Computed values

* ordered In₀.₂₅Ga₀.₂₅Al₀.₅Sb₀.₂₅As₀.₇₅ (Cm): DFT (r2SCAN) polycrystalline transverse sound velocity 2.373 km/s, Debye temperature Θ_D from the average sound velocity 286.4 K
* ordered Ba₀.₂Sr₀.₄Ca₀.₄Te (C2/m): MACE-MPA-0 (machine-learned potential) polycrystalline transverse sound velocity 2.170 km/s, Debye temperature Θ_D from the average sound velocity 214.7 K
* intermetallic TiCoCuAl (Pmmm): DFT-PBEsol polycrystalline transverse sound velocity 3.237 km/s, Debye temperature Θ_D from the average sound velocity 463.0 K
* Sb₂SeSTe (Cc): DFT-PBEsol polycrystalline transverse sound velocity 1.369 km/s, Debye temperature Θ_D from the average sound velocity 147.1 K
* Na2PdPtP2S8 (Fmmm): MACE-MPA-0 (machine-learned potential) polycrystalline transverse sound velocity 1.945 km/s, Debye temperature Θ_D from the average sound velocity 223.0 K
* intermetallic CuIr₃ (Cmmm): DFT-PBEsol polycrystalline transverse sound velocity 2.702 km/s, Debye temperature Θ_D from the average sound velocity 377.0 K
* HgZn3SeTeS2 (Pmm2): Stillinger-Weber (force field) polycrystalline transverse sound velocity 2.250 km/s, Debye temperature Θ_D from the average sound velocity 261.1 K
* intermetallic Mo₃Cu (P2/m): DFT-PBEsol polycrystalline transverse sound velocity 2.783 km/s, Debye temperature Θ_D from the average sound velocity 382.2 K
* ordered Ba₂Zn₂Si₀.₅Ge₀.₅Pb (Imm2): SevenNet-l3i5 (machine-learned potential) polycrystalline transverse sound velocity 1.583 km/s, Debye temperature Θ_D from the average sound velocity 167.4 K
* TaNb2V2 (Cmcm): PET-MAD-S 1.6 (machine-learned potential) polycrystalline transverse sound velocity 1.647 km/s, Debye temperature Θ_D from the average sound velocity 218.9 K
* RbTaOI2Br2 (C2): HSE06+D3(BJ) polycrystalline transverse sound velocity 1.645 km/s, Debye temperature Θ_D from the average sound velocity 175.1 K
* intermetallic Ta₂Nb₃W (Cm): PET-MAD-S 1.6 (machine-learned potential) polycrystalline transverse sound velocity 1.606 km/s, Debye temperature Θ_D from the average sound velocity 206.8 K
* Li₂SOH₂ (Pmn2₁): MACE-MPA-0 (machine-learned potential) polycrystalline transverse sound velocity 3.230 km/s, Debye temperature Θ_D from the average sound velocity 469.6 K
* Rb2PtO2 (Immm): DFT-PBEsol polycrystalline transverse sound velocity 1.875 km/s, Debye temperature Θ_D from the average sound velocity 239.3 K
* AlCoF6 (R-3): DFT-PBEsol polycrystalline transverse sound velocity 3.558 km/s, Debye temperature Θ_D from the average sound velocity 509.2 K
* ordered AlP₀.₂₅As₀.₅Sb₀.₂₅ (R3m): DFT-PBEsol polycrystalline transverse sound velocity 3.218 km/s, Debye temperature Θ_D from the average sound velocity 370.9 K
* Li3AlGa2O6 (C2/m): DFT (r2SCAN) polycrystalline transverse sound velocity 4.535 km/s, Debye temperature Θ_D from the average sound velocity 732.0 K
* lead selenide Pb₆Se₅ (C2/m): DFT-PBEsol polycrystalline transverse sound velocity 1.411 km/s, Debye temperature Θ_D from the average sound velocity 152.3 K
* intermetallic Ta₉Sn₂Pb (C2/m): DFT (r2SCAN) polycrystalline transverse sound velocity 1.791 km/s, Debye temperature Θ_D from the average sound velocity 226.8 K
* ordered Sn₀.₂₅Ge₀.₅Si₀.₂₅O₂ (C2/m): DFT-PBEsol polycrystalline transverse sound velocity 4.672 km/s, Debye temperature Θ_D from the average sound velocity 726.5 K
* cadmium lead sulfide CdPb₄S₅ (Immm): DFT-PBEsol polycrystalline transverse sound velocity 1.924 km/s, Debye temperature Θ_D from the average sound velocity 220.5 K
* Na₃CuAgAuC₆ (Cm): B3LYP polycrystalline transverse sound velocity 2.304 km/s, Debye temperature Θ_D from the average sound velocity 286.0 K
* ordered Zr₀.₅Ti₀.₅VO₄ (P1): MACE-MPA-0 (machine-learned potential) polycrystalline transverse sound velocity 3.696 km/s, Debye temperature Θ_D from the average sound velocity 552.3 K
* Cu2InAlTe2Se2 (P1): DFT-PBEsol polycrystalline transverse sound velocity 2.076 km/s, Debye temperature Θ_D from the average sound velocity 236.0 K
* Ca₃MgAs₂N₆ (P1): PET-OMat-S (machine-learned potential) polycrystalline transverse sound velocity 3.593 km/s, Debye temperature Θ_D from the average sound velocity 488.3 K
* ordered Cd₀.₆Zn₀.₄Se₀.₄S₀.₄Te₀.₂ (Imm2): Stillinger-Weber (force field) polycrystalline transverse sound velocity 2.449 km/s, Debye temperature Θ_D from the average sound velocity 275.9 K
* Gd₃As₂Bi (P3̄m1): DFT (r2SCAN) polycrystalline transverse sound velocity 2.307 km/s, Debye temperature Θ_D from the average sound velocity 251.9 K
* AgCuO2 (Pmmm): DFT-PBEsol polycrystalline transverse sound velocity 1.518 km/s, Debye temperature Θ_D from the average sound velocity 221.5 K
* InScGaAl2N5 (Cm): DFT-PBEsol polycrystalline transverse sound velocity 3.900 km/s, Debye temperature Θ_D from the average sound velocity 563.5 K
* ruthenium aluminum germanide Ru₄Al₃Ge (Im3̄m): PET-OMAD-S (machine-learned potential) polycrystalline transverse sound velocity 3.443 km/s, Debye temperature Θ_D from the average sound velocity 484.5 K
* lanthanum vanadate (I4₁/a), initial structure: I41/a: DFT (r2SCAN) polycrystalline transverse sound velocity 3.036 km/s, Debye temperature Θ_D from the average sound velocity 426.8 K
* Cs4KRb3Te4 (P-43m): MACE-MPA-0 (machine-learned potential) polycrystalline transverse sound velocity 0.987 km/s, Debye temperature Θ_D from the average sound velocity 87.14 K